## KTaO$_{3}$ (Pm$\bar{3}$m, #221), cubic perovskite structure, in tension along [111], other stresses relaxed
DFT-r2SCAN results
remark: run without spin, though a magnetic state lies lower at the highest stress; past the first instability in r2SCAN
transverse strain (along [1-10], at 15% tensile strain): -3.6 %
transverse strain (along [1-10], at 17.5% tensile strain): -4.0 %
transverse strain (along [1-10], at 20% tensile strain): -4.5 %
transverse strain (along [1-10], at 22.5% tensile strain): -4.8 %
transverse strain (along [1-10], at 25% tensile strain): -5.2 %
transverse strain (along [1-10], at 27.5% tensile strain): -5.4 %

## amorphous InGaZnO_x (In/Ga/Zn molar ratio 1/3/2), O atom (bonded to 3 Ga; 2.72 Å from the defect) at an O vacancy holding two H (charge +2; as one H on metal and a hydroxyl; the missing O was bonded to 1 Ga and 3 Zn; nearest metals Zn at 1.8 Å, Zn at 1.9 Å, Ga at 2.2 Å, Zn at 2.9 Å and Ga at 3.3 Å)
DFT-r2SCAN results
remark: not checked against measurements; a learned potential made the glass; without the cell's charged background, about 0.2 eV higher per unit of positive charge; with the core hole its sign may differ
initial-state O 1s binding-energy shift (relative to its element's mean in the defect-free film): 0.22 eV
initial-state O 1s binding-energy shift (relative to the same atom without the defect): 0.57 eV